First-principles data

When the surface reaction RuCl₄* + AlCl₃* ⟶ AlCl₄* + RuCl₃* on the Al/Ru-terminated RuAl(110) slab is calculated with harmonic transition-state theory on optB88-vdW//rev-vdW-DF2 (remark: the same calculation in rev-vdW-DF2 missed its lab check on barriers; close to its periodic image, so may depend on the cell's size; only an estimate, as no saddle converged; further bonds break past the saddle), the log10(kf/s⁻¹) at 200 °C, per site at unit coverages is 4.8, the log10(kf/s⁻¹) at 300 °C, per site at unit coverages is 6.3, the log10(kf/s⁻¹) at 400 °C, per site at unit coverages is 7.4 and the log10 of the reverse rate coefficient in s⁻¹ per surface site at 300 °C, for unit coverages of the reacting species is 12.9. We ran harmonic transition-state theory on rev-vdW-DF2 on HfF₄_ad + H_ad → HfF₃_ad + HF_ad on HfSi(210) (Si-terminated, b < c < a) (remark: this method missed its lab check on barriers) and found that its log10(kf/s⁻¹) at 200 °C, per site at unit coverages is -9.2, its log10(kf/s⁻¹) at 300 °C, per site at unit coverages is -5.0, its log10(kf/s⁻¹) at 400 °C, per site at unit coverages is -2.1 and its log10 of the reverse rate coefficient in s⁻¹ per surface site at 300 °C, for unit coverages of the reacting species is 9.9. When the reaction SiHCl₃* → SiCl₃* + H* on Si-terminated tetragonal WSi₂(112) precovered with 4.0 N(CH₃)₂ per nm² (1.24 nm² cell) is calculated with harmonic transition-state theory on optB88-vdW//rev-vdW-DF2 (remark: the same calculation in rev-vdW-DF2 missed its lab check on clean surfaces' barriers; the barrier may be too low, as DFT didn't follow the whole path; may be too fast, as any rise to the separated fragments isn't counted), the log10 k_fwd (s⁻¹) at 200 °C is 4.6, the log10 k_fwd (s⁻¹) at 300 °C is 6.0, the log10 k_fwd (s⁻¹) at 400 °C is 7.0 and the log10 of the reactive sticking coefficient at 300 °C, neglecting site blocking by the layer is -5.8. When the surface step Ir(acac)3* → Ir(CH₃C(O)CC(CH₃)O)(acac)2* + H* on a slab of Ir(211) carrying 4.4 preadsorbed Al atoms per nm² (1.82 nm² cell, acac: acetylacetonate) is calculated with harmonic transition-state theory on optB88-vdW//rev-vdW-DF2 (remark: the same calculation in rev-vdW-DF2 missed its lab check on clean surfaces' barriers; may be too fast, as any rise to the separated fragments isn't counted), the log10 k_fwd (s⁻¹) at 200 °C is 11.1, the log10 k_fwd (s⁻¹) at 300 °C is 11.6, the log10 k_fwd (s⁻¹) at 400 °C is 12.0 and the log10 of the reaction probability per gas-surface collision at 300 °C is 0.0. We ran harmonic transition-state theory on RPBE//rev-vdW-DF2 on the formation of acac* and Si(CH₃)₂* from Si(CH₃)₂(OC(CH₃)(CHC(CH₃)(O)))* on the (111) surface of platinum (acac: acetylacetonate) and found that its log10 k_fwd (s⁻¹) at 200 °C is 9.7, its log10 k_fwd (s⁻¹) at 300 °C is 10.5, its log10 k_fwd (s⁻¹) at 400 °C is 11.1 and its log10 of the reverse rate coefficient in s⁻¹ per surface site at 300 °C, for unit coverages of the reacting species is 12.4. We ran harmonic transition-state theory on RPBE//rev-vdW-DF2 on the reaction Rh(acac)(cod)* → Rh(cod)* + acac* on Rh(211) (acac: acetylacetonate, cod: 1,5-cyclooctadiene) (remark: the barrier may be too low, as DFT didn't follow the whole path) and found that its log10 k_fwd (s⁻¹) at 200 °C is 9.7, its log10 k_fwd (s⁻¹) at 300 °C is 10.1, its log10 k_fwd (s⁻¹) at 400 °C is 10.5, its log10 of the reverse rate coefficient in s⁻¹ per surface site at 300 °C, for unit coverages of the reacting species is -1.9 and its log10 of the reaction probability per gas-surface collision at 300 °C is -7.1. We ran harmonic transition-state theory on rev-vdW-DF2 on dissociation of adsorbed SiH₂I₂ into SiHI₂* and H* on Si-terminated TaSi₂(101̄2) bearing 3.9 N(CH₃)₂ per nm² (1.53 nm² cell) (remark: this method missed its lab check on clean surfaces' barriers; an adsorbed state may be short-lived; it may split as it lands; the layer rearranges into a higher form than its reference, and a lower one may exist; the barrier may be far too high, as the top wasn't joined to the reactant; no saddle, as the path falls straight to the products) and found that its log10 k_fwd (s⁻¹) at 200 °C is 6.4, its log10 k_fwd (s⁻¹) at 300 °C is 7.4 and its log10 k_fwd (s⁻¹) at 400 °C is 8.1. We ran harmonic transition-state theory on r2SCAN+rVV10//rev-vdW-DF2 on CH₃CH(CH₃)OH(a) → CH₃C(CH₃)OH(a) + H(a) on the Mo(110) surface with a preadsorbed bromine density of 5.3 atoms/nm² (1.12 nm² cell) (remark: the same calculation in rev-vdW-DF2 missed its lab check on clean surfaces' barriers; the layer rearranges into a higher form than its reference, and a lower one may exist; may be too fast, as any rise to the separated fragments isn't counted) and found that its log10 k_fwd (s⁻¹) at 200 °C is 0.5, its log10 k_fwd (s⁻¹) at 300 °C is 2.6, its log10 k_fwd (s⁻¹) at 400 °C is 4.1 and its log10 of the reactive sticking coefficient at 300 °C, neglecting site blocking by the layer is -7.3. We ran harmonic transition-state theory on RPBE//rev-vdW-DF2 on the reaction Si₂H₆* → SiH₃SiH₂* + H* on Si-terminated tetragonal MoSi₂(112) precovered with 2.4 (CH₃)₃CN per nm² (1.65 nm² cell) (remark: the reactant is unbound in this method, so this means little) and found that its log10 k_fwd (s⁻¹) at 200 °C is -1.9, its log10 k_fwd (s⁻¹) at 300 °C is 0.4 and its log10 k_fwd (s⁻¹) at 400 °C is 2.0. We ran harmonic transition-state theory on RPBE//rev-vdW-DF2 on scission of surface-bound SiH₂N(CH₃)₂ into surface-bound N(CH₃)₂ and SiH₂ on the Co/Si termination of CoSi₂(110) (remark: the saddle has no imaginary mode on a rigid slab; the barrier may be too low, as DFT didn't follow the whole path) and found that its log10 k_fwd (s⁻¹) at 200 °C is 6.3, its log10 k_fwd (s⁻¹) at 300 °C is 7.6, its log10 k_fwd (s⁻¹) at 400 °C is 8.5 and its log10 of the reverse rate coefficient in s⁻¹ per surface site at 300 °C, for unit coverages of the reacting species is 5.3. When the reaction Cu(P(CH3)3)* → Cu* + P(CH3)3* on Al/Cu-terminated θ-CuAl2(101) is calculated with harmonic transition-state theory on optB88-vdW//rev-vdW-DF2 (remark: the same calculation in rev-vdW-DF2 missed its lab check on barriers), the log10 k_fwd (s⁻¹) at 200 °C is 5.1, the log10 k_fwd (s⁻¹) at 300 °C is 6.4, the log10 k_fwd (s⁻¹) at 400 °C is 7.3 and the log10 of the reverse rate coefficient in s⁻¹ per surface site at 300 °C, for unit coverages of the reacting species is 9.0. When dissociation of adsorbed Si₂H₆ into SiH₃SiH₂* and H* on Si-terminated NbSi₂(101̄2) bearing 3.9 N(CH₃)₂ per nm² (1.53 nm² cell) is calculated with harmonic transition-state theory on r2SCAN+rVV10//rev-vdW-DF2 (remark: the same calculation in rev-vdW-DF2 missed its lab check on clean surfaces' barriers; the layer rearranges into a higher form than its reference, and a lower one may exist; an adsorbed state may be short-lived), the log10 k_fwd (s⁻¹) at 200 °C is 13.0, the log10 k_fwd (s⁻¹) at 300 °C is 13.1 and the log10 k_fwd (s⁻¹) at 400 °C is 13.1. When the reaction CH3* → CH2* + H* on Ru/Si-terminated CsCl-type RuSi(110) precovered with 8.2 CH3 per nm² (0.97 nm² cell) is calculated with harmonic transition-state theory on r2SCAN+rVV10//rev-vdW-DF2 (remark: the same calculation in rev-vdW-DF2 missed its lab check on clean surfaces' barriers; the surface itself rearranges; the layer rearranges into a higher form than its reference, and a lower one may exist), the log10 k_fwd (s⁻¹) at 200 °C is 10.8, the log10 k_fwd (s⁻¹) at 300 °C is 11.1, the log10 k_fwd (s⁻¹) at 400 °C is 11.4 and the log10 of the reverse rate coefficient in s⁻¹ per surface site at 300 °C, for unit coverages of the reacting species is 10.3. When the elementary step cyclo[C(CH₃)CH(SiI₂)CHCHCH]* → MeCp* + SiI₂* on ScSi(010) with mixed Sc/Si termination (cell axes ordered c < a < b) is calculated with harmonic transition-state theory on RPBE//rev-vdW-DF2 (remark: a reactant or product has no intact minimum), the log10 k_fwd (s⁻¹) at 200 °C is 9.9, the log10 k_fwd (s⁻¹) at 300 °C is 10.5 and the log10 k_fwd (s⁻¹) at 400 °C is 10.9. When the reaction IrF2* + H* → IrF* + HF* on Si-terminated IrSi(011) (axes b < a < c) precovered with 10.2 F per nm² (1.57 nm² cell) is calculated with harmonic transition-state theory on r2SCAN+rVV10//rev-vdW-DF2 (remark: the same calculation in rev-vdW-DF2 missed its lab check on clean surfaces' barriers; the surface itself rearranges; the layer rearranges into a lower form than its reference; an adsorbed state may be short-lived; the layer has a lower arrangement that the search missed; the search may have missed a lower arrangement of the layer; may include a further rebuilding of the surface), the log10(kf/s⁻¹) at 200 °C, per site at unit coverages is 4.3, the log10(kf/s⁻¹) at 300 °C, per site at unit coverages is 6.2 and the log10(kf/s⁻¹) at 400 °C, per site at unit coverages is 7.5. We ran harmonic transition-state theory on optB88-vdW//rev-vdW-DF2 on the reaction Al(MeCp)Cl* → Al(MeCp)* + Cl* on Al-terminated D023-ZrAl3(110) (remark: the same calculation in rev-vdW-DF2 missed its lab check on barriers) and found that its log10 k_fwd (s⁻¹) at 200 °C is 11.6, its log10 k_fwd (s⁻¹) at 300 °C is 11.8, its log10 k_fwd (s⁻¹) at 400 °C is 12.0 and its log10 of the reverse rate coefficient in s⁻¹ per surface site at 300 °C, for unit coverages of the reacting species is 11.7.